DFT results

1. gas-phase dissociation AlMe2(OPh)⁺ → AlMe(OPh)⁺ (rearranged) + CH3: ωB97M-V//ωB97X-D3(BJ) (remark: not checked against measurements) dissociation energy at 0 K 2.09 eV
2. gas-phase dissociation Cu(thd)⁺ → Cu + thd⁺ (rearranged), thd: 2,2,6,6-tetramethyl-3,5-heptanedionato: ωB97M-V//ωB97X-D3(BJ) (remark: not checked against measurements; the double hybrid and the other functionals disagree) dissociation energy at 0 K 1.99 eV
3. gas-phase dissociation AlCl2(OCH2CF3)⁺ → AlCl2 + OCH2CF3⁺ (rearranged): ωB97M-V//ωB97X-D3(BJ) (remark: not checked against measurements) dissociation energy at 0 K 2.35 eV
4. the gas-phase dissociation GaCl2(OH2)⁺ → GaCl(OH2) + Cl⁺: ωB97M-V//ωB97X-D3(BJ) (remark: not checked against measurements) dissociation energy at 0 K 8.28 eV
5. gas-phase fragmentation of the rearranged GeH2I2⁺ cation to H⁺ and neutral GeHI2: ωB97M-V//ωB97X-D3(BJ) (remark: not checked against measurements) dissociation energy at 0 K 7.48 eV
6. the gas-phase dissociation TiCl4(NH3)⁺ → TiCl3(NH3) + Cl⁺: ωB97M-V//ωB97X-D3(BJ) (remark: not checked against measurements) dissociation energy at 0 K 6.10 eV
7. gas-phase elimination of the OH⁻ anion from CoF2(OH)⁻ to leave CoF2: ωB97M-V//ωB97X-D3(BJ) (remark: not checked against measurements) dissociation energy at 0 K 3.68 eV
8. gas-phase dissociation Ga(CH2SiMe3)Cl2⁻ → Ga(CH2SiMe3)Cl + Cl⁻: ωB97M-V//ωB97X-D3(BJ) (remark: not checked against measurements) dissociation energy at 0 K 2.03 eV
9. gas-phase dissociation SiF3(StBu)⁻ (in loosely held pieces) → SiF2(StBu)⁻ + F: ωB97M-V//ωB97X-D3(BJ) (remark: not checked against measurements) dissociation energy at 0 K 5.47 eV